Within OFR2, ordered AlP$_{0.5}$As$_{0.5}$ (R$\bar{3}$m, no. 166) is found to have a density of states within about 0.2 eV of the Fermi level of 0.315 states/eV per atom. Within r²SCAN, Ca$_{Ba}$ in BaHOI (Pnma, no. 62) (1 out of 8) is found to have a lattice constant a of 8.025 Å, a lattice constant b of 4.446 Å, a lattice constant c of 11.15 Å, a mean distance from the doped site to its 3 nearest neighbours of 2.283 Å and a change in volume per atom of -2.239 %.